Simulation summary

Bi$_3$SbS$_4$O$_4$ (space group Amm2) was studied in DFT (PBEsol), where its arithmetic mean of the Voigt and Reuss shear moduli equals 18.49 GPa, its Hill Young's modulus E$_H$ equals 51.53 GPa, its Γ-point frequency of the computational cell's topmost phonon branch equals 509.7 cm^-1, its ν$_{VRH}$ equals 0.393, its polycrystalline longitudinal sound velocity equals 3.830 km s⁻¹ and its transverse acoustic velocity v$_T$ in polycrystalline form equals 1.607 km s⁻¹.